Simulation summary

r2SCAN molecular dynamics gives the recoil ejection of SiCl from the surface of Si(111) with an on-top H monolayer (one per top Si) in which Cl replaces H at an areal density of 0.9 nm⁻² (single 9.622 eV recoil event, entire SiCl fragment knocked perpendicularly away from the surface, initially held by 3 Si–Si bonds with its Si atom 2.09 Å lower than the highest atom, lateral cell area 1.15 nm², 0 K) a potential energy change at 9.68 fs of 0.90 eV, a potential energy change at 20.16 fs of 2.75 eV, a potential energy change at 33.89 fs of 4.81 eV, a potential energy change at 49.26 fs of 6.12 eV, a potential energy change at 69.06 fs of 7.26 eV and a potential energy change at 93.26 fs of 8.01 eV.

r2SCAN molecular dynamics gives one impact of a neutral 6.8 eV Xe atom on bare Pt(111) surface (incidence angle 30° from the surface normal, impact parameters 1.76 and 1.02 Å to two top-layer Pt atoms, slab at 0 K, depth measured from the topmost host atom, positive inward) (remark: one trajectory, not a mean) a potential energy change at 377.7 fs of 1.08 eV and a potential energy change at 419.7 fs of 1.53 eV.

r2SCAN molecular dynamics gives one impact of a neutral 50 eV Ar atom on fluorinated monoclinic HfO2(-111) at a coverage of 18.3 F nm⁻² (incident along the normal, aimed at a point 0.1 Å from the middle of the widest gap between the top atoms, on a line that passes 1.73 Å from F 1.0 Å above the top and 1.85 Å from F 0.3 Å above the top, slab at 0 K, depths below the host's highest atom, negative above it) (remark: one trajectory, not a mean) a potential energy change at 0.8 fs of -0.03 eV, a potential energy change at 5 fs of -0.01 eV, a potential energy change at 9.2 fs of 0.39 eV, a potential energy change at 13.4 fs of 2.37 eV, a potential energy change at 17.8 fs of 10.76 eV and a potential energy change at 23.1 fs of 36.28 eV.

r2SCAN molecular dynamics gives one impact of a neutral 15 eV He atom on bare W(100) surface (perpendicular impact on a slab at 0 K, lateral offsets of 1.87 Å from an uppermost W and 0.60 Å from W lying 1.5 Å below the top, depth positive below the highest host atom) (remark: one trajectory, not a mean) a potential energy change at 0.5 fs of 0.07 eV, a potential energy change at 2.9 fs of 0.25 eV, a potential energy change at 5.4 fs of 0.68 eV, a potential energy change at 7.9 fs of 1.58 eV, a potential energy change at 10.5 fs of 3.21 eV and a potential energy change at 13.4 fs of 6.63 eV.